Computed values

farringtonite (Mg3(PO4)2) (temperature: 300) was studied in Boltzmann equation in the hybrid HSE06, where its average κ_L at 300 K (HSE06, BTE) equals 6.39 W m-1 K-1, its lattice thermal conductivity along the least conductive direction at 300 K (BTE, HSE06) equals 4.77 W m-1 K-1, its κ_L anisotropy (max/min) at 300 K from the HSE06 phonon BTE equals 1.74, its mode-averaged relative phonon linewidth ⟨Γ/ω⟩ (HSE06 + BTE, 300 K) equals 1.68 % and its relative coherence contribution to the lattice thermal conductivity at 300 K (BTE, HSE06) equals 6.60 %. Within Boltzmann equation in the hybrid HSE06, ThGeO4 (I41/amd) (temperature: 300) is found to have an average κ_L at 300 K (HSE06, BTE) of 11.43 W m-1 K-1, a lattice thermal conductivity along the least conductive direction at 300 K (BTE, HSE06) of 10.81 W m-1 K-1, a κ_L anisotropy (max/min) at 300 K from the HSE06 phonon BTE of 1.17, a mode-averaged relative phonon linewidth ⟨Γ/ω⟩ (HSE06 + BTE, 300 K) of 1.24 % and a relative coherence contribution to the lattice thermal conductivity at 300 K (BTE, HSE06) of 2.49 %. β′-MoO3 (P21/c) (temperature: 300) was studied in Boltzmann equation in the hybrid HSE06, where its average κ_L at 300 K (HSE06, BTE) equals 4.76 W m-1 K-1, its lattice thermal conductivity along the least conductive direction at 300 K (BTE, HSE06) equals 3.07 W m-1 K-1, its κ_L anisotropy (max/min) at 300 K from the HSE06 phonon BTE equals 2.44, its mode-averaged relative phonon linewidth ⟨Γ/ω⟩ (HSE06 + BTE, 300 K) equals 3.56 % and its relative coherence contribution to the lattice thermal conductivity at 300 K (BTE, HSE06) equals 21.96 %. Within Boltzmann equation in the hybrid HSE06, Ba3Co(CN)3 (P63/m) (temperature: 300) is found to have an average κ_L at 300 K (HSE06, BTE) of 2.33 W m-1 K-1, a lattice thermal conductivity along the least conductive direction at 300 K (BTE, HSE06) of 1.78 W m-1 K-1, a κ_L anisotropy (max/min) at 300 K from the HSE06 phonon BTE of 1.92, a mode-averaged relative phonon linewidth ⟨Γ/ω⟩ (HSE06 + BTE, 300 K) of 3.30 % and a relative coherence contribution to the lattice thermal conductivity at 300 K (BTE, HSE06) of 7.00 %. Mg2HgZnS4 (I-42m) (temperature: 300) was studied in Boltzmann equation in the hybrid HSE06, where its average κ_L at 300 K (HSE06, BTE) equals 4.97 W m-1 K-1, its lattice thermal conductivity along the least conductive direction at 300 K (BTE, HSE06) equals 3.77 W m-1 K-1, its κ_L anisotropy (max/min) at 300 K from the HSE06 phonon BTE equals 1.48, its mode-averaged relative phonon linewidth ⟨Γ/ω⟩ (HSE06 + BTE, 300 K) equals 1.82 % and its relative coherence contribution to the lattice thermal conductivity at 300 K (BTE, HSE06) equals 2.88 %. ordered Sc0.25Al0.75N (Pmn21) (temperature: 300) was studied in Boltzmann equation in the hybrid HSE06, where its average κ_L at 300 K (HSE06, BTE) equals 61.97 W m-1 K-1, its lattice thermal conductivity along the least conductive direction at 300 K (BTE, HSE06) equals 53.23 W m-1 K-1, its κ_L anisotropy (max/min) at 300 K from the HSE06 phonon BTE equals 1.28, its mode-averaged relative phonon linewidth ⟨Γ/ω⟩ (HSE06 + BTE, 300 K) equals 0.40 % and its relative coherence contribution to the lattice thermal conductivity at 300 K (BTE, HSE06) equals 1.00 %. Within Boltzmann equation in the hybrid HSE06, ErAgTe2 (P-421m) (temperature: 300) is found to have an average κ_L at 300 K (HSE06, BTE) of 1.23 W m-1 K-1, a lattice thermal conductivity along the least conductive direction at 300 K (BTE, HSE06) of 1.22 W m-1 K-1, a κ_L anisotropy (max/min) at 300 K from the HSE06 phonon BTE of 1.01, a mode-averaged relative phonon linewidth ⟨Γ/ω⟩ (HSE06 + BTE, 300 K) of 4.70 % and a relative coherence contribution to the lattice thermal conductivity at 300 K (BTE, HSE06) of 12.00 %. V4O7 (P-1) (temperature: 300) was studied in Boltzmann equation in the hybrid HSE06 (remark: without scattering by spins), where its average κ_L at 300 K (HSE06, BTE) equals 12.06 W m-1 K-1, its lattice thermal conductivity along the least conductive direction at 300 K (BTE, HSE06) equals 10.34 W m-1 K-1 and its κ_L anisotropy (max/min) at 300 K from the HSE06 phonon BTE equals 1.34. rhombohedral Sb2Te3 (R-3m) (temperature: 300) was studied in Boltzmann equation in the hybrid HSE06+D3, where its average κ_L at 300 K (HSE06, BTE) equals 2.05 W m-1 K-1, its lattice thermal conductivity along the least conductive direction at 300 K (BTE, HSE06) equals 1.34 W m-1 K-1, its κ_L anisotropy (max/min) at 300 K from the HSE06 phonon BTE equals 1.79, its mode-averaged relative phonon linewidth ⟨Γ/ω⟩ (HSE06 + BTE, 300 K) equals 2.53 % and its relative coherence contribution to the lattice thermal conductivity at 300 K (BTE, HSE06) equals 7.52 %. In experiments on Sb2Te3 (R-3m), the thermal conductivity is 0.024 W/(cm K) (298 K, lattice part). MgCd2ZnSe4 (I-4) (temperature: 300) was studied in Boltzmann equation in the hybrid HSE06, where its average κ_L at 300 K (HSE06, BTE) equals 6.07 W m-1 K-1, its lattice thermal conductivity along the least conductive direction at 300 K (BTE, HSE06) equals 5.67 W m-1 K-1, its κ_L anisotropy (max/min) at 300 K from the HSE06 phonon BTE equals 1.11, its mode-averaged relative phonon linewidth ⟨Γ/ω⟩ (HSE06 + BTE, 300 K) equals 1.20 % and its relative coherence contribution to the lattice thermal conductivity at 300 K (BTE, HSE06) equals 1.00 %. BaFeTeO6 (C2) (temperature: 300) was studied in Boltzmann equation in the hybrid HSE06 (remark: without scattering by spins), where its average κ_L at 300 K (HSE06, BTE) equals 5.19 W m-1 K-1, its lattice thermal conductivity along the least conductive direction at 300 K (BTE, HSE06) equals 3.52 W m-1 K-1 and its κ_L anisotropy (max/min) at 300 K from the HSE06 phonon BTE equals 1.78. Within Boltzmann equation in the hybrid HSE06, Mg2GaSbN4 (Pc) (temperature: 300) is found to have an average κ_L at 300 K (HSE06, BTE) of 51.94 W m-1 K-1, a phonon thermal conductivity κ_ph at 300 K in the direction of poorest heat conduction, calculated with HSE06 of 49.06 W m-1 K-1, a κ_L anisotropy (max/min) at 300 K from the HSE06 phonon BTE of 1.13, a mode-averaged relative phonon linewidth ⟨Γ/ω⟩ (HSE06 + BTE, 300 K) of 0.44 % and a relative coherence contribution to the lattice thermal conductivity at 300 K (BTE, HSE06) of 0.27 %. Within Boltzmann equation in the hybrid HSE06, AgCuGa2Te2Se2 (C2) (temperature: 300) is found to have an average κ_L at 300 K (HSE06, BTE) of 2.06 W m-1 K-1, a lattice thermal conductivity along the least conductive direction at 300 K (BTE, HSE06) of 1.87 W m-1 K-1, a κ_L anisotropy (max/min) at 300 K from the HSE06 phonon BTE of 1.24, a mode-averaged relative phonon linewidth ⟨Γ/ω⟩ (HSE06 + BTE, 300 K) of 3.32 % and a relative coherence contribution to the lattice thermal conductivity at 300 K (BTE, HSE06) of 4.93 %. Within Boltzmann equation in the hybrid HSE06, GaF3 (R-3c) (temperature: 300) is found to have an average κ_L at 300 K (HSE06, BTE) of 8.11 W m-1 K-1, a lattice thermal conductivity along the least conductive direction at 300 K (BTE, HSE06) of 7.14 W m-1 K-1, a κ_L anisotropy (max/min) at 300 K from the HSE06 phonon BTE of 1.41, a mode-averaged relative phonon linewidth ⟨Γ/ω⟩ (HSE06 + BTE, 300 K) of 2.30 % and a relative coherence contribution to the lattice thermal conductivity at 300 K (BTE, HSE06) of 5.09 %. Be4WO7 (F-43m) (temperature: 300) was studied in Boltzmann equation in the hybrid HSE06, where its average κ_L at 300 K (HSE06, BTE) equals 39.95 W m-1 K-1, its lattice thermal conductivity along the least conductive direction at 300 K (BTE, HSE06) equals 39.95 W m-1 K-1, its κ_L anisotropy (max/min) at 300 K from the HSE06 phonon BTE equals 1.00, its mode-averaged relative phonon linewidth ⟨Γ/ω⟩ (HSE06 + BTE, 300 K) equals 0.61 % and its relative coherence contribution to the lattice thermal conductivity at 300 K (BTE, HSE06) equals 1.58 %. Within Boltzmann equation in the hybrid HSE06, orthorhombic Bi2SiO5 (Cmc21) (temperature: 300) is found to have an average κ_L at 300 K (HSE06, BTE) of 1.88 W m-1 K-1, a lattice thermal conductivity along the least conductive direction at 300 K (BTE, HSE06) of 1.03 W m-1 K-1, a κ_L anisotropy (max/min) at 300 K from the HSE06 phonon BTE of 3.00, a mode-averaged relative phonon linewidth ⟨Γ/ω⟩ (HSE06 + BTE, 300 K) of 4.49 % and a relative coherence contribution to the lattice thermal conductivity at 300 K (BTE, HSE06) of 24.88 %. CdI2-type HfSe2 (temperature: 300) was studied in Boltzmann equation in the hybrid HSE06+D3, where its average κ_L at 300 K (HSE06, BTE) equals 9.30 W m-1 K-1, its lattice thermal conductivity along the least conductive direction at 300 K (BTE, HSE06) equals 3.20 W m-1 K-1, its κ_L anisotropy (max/min) at 300 K from the HSE06 phonon BTE equals 3.86, its mode-averaged relative phonon linewidth ⟨Γ/ω⟩ (HSE06 + BTE, 300 K) equals 2.19 % and its relative coherence contribution to the lattice thermal conductivity at 300 K (BTE, HSE06) equals 0.75 %. CaAs2O6 (P-31m) (temperature: 300) was studied in Boltzmann equation in the hybrid HSE06, where its average κ_L at 300 K (HSE06, BTE) equals 17.95 W m-1 K-1, its lattice thermal conductivity along the least conductive direction at 300 K (BTE, HSE06) equals 7.50 W m-1 K-1, its κ_L anisotropy (max/min) at 300 K from the HSE06 phonon BTE equals 3.09, its mode-averaged relative phonon linewidth ⟨Γ/ω⟩ (HSE06 + BTE, 300 K) equals 0.82 % and its relative coherence contribution to the lattice thermal conductivity at 300 K (BTE, HSE06) equals 1.81 %. Ca4YO(BO3)3 (Cm) (temperature: 300) was studied in Boltzmann equation in the hybrid HSE06, where its average κ_L at 300 K (HSE06, BTE) equals 1.85 W m-1 K-1, its lattice thermal conductivity along the least conductive direction at 300 K (BTE, HSE06) equals 1.66 W m-1 K-1, its κ_L anisotropy (max/min) at 300 K from the HSE06 phonon BTE equals 1.35, its mode-averaged relative phonon linewidth ⟨Γ/ω⟩ (HSE06 + BTE, 300 K) equals 5.30 % and its relative coherence contribution to the lattice thermal conductivity at 300 K (BTE, HSE06) equals 33.00 %. In experiments on it, the thermal conductivity is 3.01 W/(m K) (single crystal, along Z, 293 K, along dielectric axis Z). Within Boltzmann equation in the hybrid HSE06, beta-K2SO4-type Ba2SiO4 (temperature: 300) is found to have an average κ_L at 300 K (HSE06, BTE) of 0.90 W m-1 K-1, a lattice thermal conductivity along the least conductive direction at 300 K (BTE, HSE06) of 0.80 W m-1 K-1, a κ_L anisotropy (max/min) at 300 K from the HSE06 phonon BTE of 1.20, a mode-averaged relative phonon linewidth ⟨Γ/ω⟩ (HSE06 + BTE, 300 K) of 7.09 % and a relative coherence contribution to the lattice thermal conductivity at 300 K (BTE, HSE06) of 41.10 %. Within Boltzmann equation in the hybrid HSE06, GdTiTaO6 (P312) (temperature: 300) (remark: without scattering by spins) is found to have an average κ_L at 300 K (HSE06, BTE) of 3.04 W m-1 K-1, a lattice thermal conductivity along the least conductive direction at 300 K (BTE, HSE06) of 2.32 W m-1 K-1 and a κ_L anisotropy (max/min) at 300 K from the HSE06 phonon BTE of 1.47. Within Boltzmann equation in the hybrid HSE06, MgZnTe2 (P-4m2) (temperature: 300) is found to have an average κ_L at 300 K (HSE06, BTE) of 11.71 W m-1 K-1, a lattice thermal conductivity along the least conductive direction at 300 K (BTE, HSE06) of 10.64 W m-1 K-1, a κ_L anisotropy (max/min) at 300 K from the HSE06 phonon BTE of 1.15, a mode-averaged relative phonon linewidth ⟨Γ/ω⟩ (HSE06 + BTE, 300 K) of 0.86 % and a relative coherence contribution to the lattice thermal conductivity at 300 K (BTE, HSE06) of 0.37 %. Within Boltzmann equation in the hybrid HSE06, BiSc3S6 (P21/m) (temperature: 300) is found to have an average κ_L at 300 K (HSE06, BTE) of 1.66 W m-1 K-1, a lattice thermal conductivity along the least conductive direction at 300 K (BTE, HSE06) of 1.02 W m-1 K-1, a κ_L anisotropy (max/min) at 300 K from the HSE06 phonon BTE of 2.48, a mode-averaged relative phonon linewidth ⟨Γ/ω⟩ (HSE06 + BTE, 300 K) of 3.05 % and a relative coherence contribution to the lattice thermal conductivity at 300 K (BTE, HSE06) of 23.86 %. Within Boltzmann equation in the hybrid HSE06, AgCoF6 (P-1) (temperature: 300) (remark: without scattering by spins) is found to have an average κ_L at 300 K (HSE06, BTE) of 2.68 W m-1 K-1, a lattice thermal conductivity along the least conductive direction at 300 K (BTE, HSE06) of 1.11 W m-1 K-1 and a κ_L anisotropy (max/min) at 300 K from the HSE06 phonon BTE of 3.71. Within Boltzmann equation in the hybrid HSE06, CdBe4Te5 (I-4m2) (temperature: 300) is found to have an average κ_L at 300 K (HSE06, BTE) of 12.27 W m-1 K-1, a lattice thermal conductivity along the least conductive direction at 300 K (BTE, HSE06) of 6.00 W m-1 K-1, a κ_L anisotropy (max/min) at 300 K from the HSE06 phonon BTE of 2.57, a mode-averaged relative phonon linewidth ⟨Γ/ω⟩ (HSE06 + BTE, 300 K) of 0.60 % and a relative coherence contribution to the lattice thermal conductivity at 300 K (BTE, HSE06) of 0.68 %. CeCdV2O8 (I-4m2) (temperature: 300) was studied in Boltzmann equation in the hybrid HSE06, where its average κ_L at 300 K (HSE06, BTE) equals 2.78 W m-1 K-1, its lattice thermal conductivity along the least conductive direction at 300 K (BTE, HSE06) equals 2.67 W m-1 K-1, its κ_L anisotropy (max/min) at 300 K from the HSE06 phonon BTE equals 1.12, its mode-averaged relative phonon linewidth ⟨Γ/ω⟩ (HSE06 + BTE, 300 K) equals 3.52 % and its relative coherence contribution to the lattice thermal conductivity at 300 K (BTE, HSE06) equals 15.65 %. LaSc3Te6 (P21/m) (temperature: 300) was studied in Boltzmann equation in the hybrid HSE06, where its average κ_L at 300 K (HSE06, BTE) equals 1.74 W m-1 K-1, its lattice thermal conductivity along the least conductive direction at 300 K (BTE, HSE06) equals 1.09 W m-1 K-1, its κ_L anisotropy (max/min) at 300 K from the HSE06 phonon BTE equals 2.30, its mode-averaged relative phonon linewidth ⟨Γ/ω⟩ (HSE06 + BTE, 300 K) equals 1.89 % and its relative coherence contribution to the lattice thermal conductivity at 300 K (BTE, HSE06) equals 11.44 %. AgHg2InTe4 (I-42m) (temperature: 300) was studied in Boltzmann equation in the hybrid HSE06, where its average κ_L at 300 K (HSE06, BTE) equals 1.32 W m-1 K-1, its lattice thermal conductivity along the least conductive direction at 300 K (BTE, HSE06) equals 1.24 W m-1 K-1, its κ_L anisotropy (max/min) at 300 K from the HSE06 phonon BTE equals 1.10, its mode-averaged relative phonon linewidth ⟨Γ/ω⟩ (HSE06 + BTE, 300 K) equals 6.00 % and its relative coherence contribution to the lattice thermal conductivity at 300 K (BTE, HSE06) equals 6.00 %. ZrGeTe4 (Cmc21) (temperature: 300) was studied in Boltzmann equation in the hybrid HSE06+D3, where its average κ_L at 300 K (HSE06, BTE) equals 3.99 W m-1 K-1, its lattice thermal conductivity along the least conductive direction at 300 K (BTE, HSE06) equals 1.76 W m-1 K-1, its κ_L anisotropy (max/min) at 300 K from the HSE06 phonon BTE equals 3.98, its mode-averaged relative phonon linewidth ⟨Γ/ω⟩ (HSE06 + BTE, 300 K) equals 1.10 % and its relative coherence contribution to the lattice thermal conductivity at 300 K (BTE, HSE06) equals 2.00 %. Within Boltzmann equation in the hybrid HSE06, Sc2GeTe4 (C2/m) (temperature: 300) is found to have an average κ_L at 300 K (HSE06, BTE) of 1.09 W m-1 K-1, a lattice thermal conductivity along the least conductive direction at 300 K (BTE, HSE06) of 0.81 W m-1 K-1, a κ_L anisotropy (max/min) at 300 K from the HSE06 phonon BTE of 1.77, a HSE06 average phonon linewidth-to-frequency ratio at 300 K of 6.2 % and a relative coherence contribution to the lattice thermal conductivity at 300 K (BTE, HSE06) of 18.28 %. Within Boltzmann equation in the hybrid HSE06, ordered Mg0.5Zn0.5S (Pna21) (temperature: 300) is found to have an average κ_L at 300 K (HSE06, BTE) of 12.89 W m-1 K-1, a phonon thermal conductivity κ_ph at 300 K in the direction of poorest heat conduction, calculated with HSE06 of 12.35 W m-1 K-1, a maximum-to-minimum directional phonon thermal conductivity ratio at 300 K from HSE06 of 1.09, a HSE06 average phonon linewidth-to-frequency ratio at 300 K of 1.0 % and a relative coherence contribution to the lattice thermal conductivity at 300 K (BTE, HSE06) of 1.00 %. Within Boltzmann equation in the hybrid HSE06, α-NaMnO2 (C2/m) (temperature: 300) (remark: without scattering by spins) is found to have an average κ_L at 300 K (HSE06, BTE) of 12.53 W m-1 K-1, a phonon thermal conductivity κ_ph at 300 K in the direction of poorest heat conduction, calculated with HSE06 of 4.84 W m-1 K-1 and a maximum-to-minimum directional phonon thermal conductivity ratio at 300 K from HSE06 of 5.37.